Crystal  Space group  Case  Method  Remark  Substitution energy [eV]
La5Ni2Sb  Fmmm, orthorhombic  bismuth incorporated on the antimony sublattice, 1 out of 4  HSE  doubtful: it includes the strain energy of another functional's geometry  0.47
m-lanthanum niobate  -  selenium incorporated on the niobium sublattice, 1 out of 4  vdW-DF2  doubtful: it includes the strain energy of another functional's geometry  9.34
Cs2PdSeTe  Cm, monoclinic  arsenic incorporated on the tellurium sublattice, 1 out of 7  vdW-DF2  doubtful: it includes the strain energy of another functional's geometry  1.15
Sc2GeSe4  R3m  Br substituting for Se (site 1 of 4), 1 in 16  r²SCAN+rVV10  -  -0.12
MoBiF6  R-3  Sb substituting for Bi, 1 in 4  GGA-PBEsol  -  0.64
SrAg2Si2  I4/mmm, tetragonal  lanthanum incorporated on the strontium sublattice, 1 out of 5  r²SCAN  -  -0.93
InGa6As7  Imm2, orthorhombic  beryllium incorporated on the gallium sublattice (site 2 of 3), 1 out of 12  SCAN+rVV10  doubtful: it includes the strain energy of another functional's geometry  0.57
Ba3SiO5  I4/mcm  Sc substituting for Ba (10-fold site), 1 in 12  r²SCAN  -  1.63
distrontium cuprate  Immm, orthorhombic  platinum incorporated on the copper sublattice, 1 out of 5  optPBE-vdW  doubtful: it includes the strain energy of another functional's geometry  0.16
TiTaMo2  P4/mmm  Hf substituting for Ta, 1 in 8  HSE  -  0.87
Ca3GeS4  Pmm2  P substituting for S (next to 2 Ca and 4 Ge), 1 in 16  r²SCAN  -  1.80
MnFeBr4  R-3m, rhombohedral  sulfur incorporated on the bromine sublattice (next to 3 Mn), 1 out of 16  DFT-LDA  doubtful: it includes the strain energy of another functional's geometry  1.08
CaCuO2  P4/mmm  Se substituting for O, 1 in 16  SevenNet-l3i5 (machine-learned potential)  doubtful  3.84
Ba2Nb5O9  P4/mmm, tetragonal  rubidium incorporated on the barium sublattice, 1 out of 4  GGA-PBEsol  -  1.80
Sn3Ge4Se2Te5  Cm, monoclinic  aluminum incorporated on the tin sublattice (site 2 of 3), 1 out of 9  optB88-vdW  doubtful: it includes the strain energy of another functional's geometry  0.25
Hg2Zn4S3Se3  P1, triclinic  aluminum incorporated on the zinc sublattice (site 2 of 4), 1 out of 8  N12  doubtful: it includes the strain energy of another functional's geometry  0.72
Nb5Se4  I4/m  Li substituting for Nb (7-fold site), 1 in 15  HSE  -  -0.70
NbIrCuAl  F-43m  Sn substituting for Al, 1 in 8  PET-OMat-S (machine-learned potential)  -  1.30
NbMo2Se2Te4  P3m1, trigonal  antimony incorporated on the tellurium sublattice (site 3 of 4), 1 out of 16  rVV10  -  1.04
Zr5Ni4Al  P4/m, tetragonal  vanadium incorporated on the zirconium sublattice (4-fold site), 1 out of 15  GGA-PBEsol  -  1.14
LaZrN2  R-3m  P substituting for N, 1 in 14  GGA-PBEsol  -  2.07
TaSn4Se10  P-3m1, trigonal  chlorine incorporated on the selenium sublattice (site 2 of 5), 1 out of 30  HSE06+D3(BJ)  -  -0.34
Pt3SeS5  -  Al substituting for Pt (next to 6 S) in a sheet, 1 in 9  r²SCAN  -  -0.84
CsKNa2Te2  P4mm  Br substituting for Te (site 2 of 2), 1 in 8  r²SCAN  -  0.54